* SrSeS2 (P-42_1m): r2SCAN+rVV10 formation energy -1.22 eV/atom
* V4Ti8Sr11NaN24 (Cm): r2SCAN meta-GGA maximum local magnetic moment 0.61 μ_B, saturation magnetization 0.00 T, abs((N_↑ − N_↓)/(N_↑ + N_↓)) at E_F 0.00 %, magnetic energy difference ΔE = E_other − E_FM (lowest-energy other order) -46 meV per magnetic atom
* Bi4CaSr3Fr4 (P-42m): r2SCAN+rVV10 mean atomic volume 48.8 Å^3/atom
* NbLi4O5 (P-1): r2SCAN meta-GGA energy relative to the most stable decomposition products 95 meV atom⁻¹
* W2CuSn (Pmm2): r2SCAN meta-GGA computed VBM–CBM gap 0.00 eV
* GaBa4LiSb4 (Pban): r2SCAN+rVV10 formation energy -1.12 eV/atom
* NbFeNiAs (Pmm2): r2SCAN+rVV10 crystal density 8.24 g/cm³, energy relative to the most stable decomposition products 108 meV atom⁻¹, E_coh 5.28 eV/atom, DOS at the Fermi level 0.49 per eV per atom
* Ti2BC (P-3m1): r2SCAN meta-GGA crystal density 4.60 g/cm³, energy relative to the most stable decomposition products 47 meV atom⁻¹, E_coh 6.72 eV/atom, DOS at the Fermi level 0.46 per eV per atom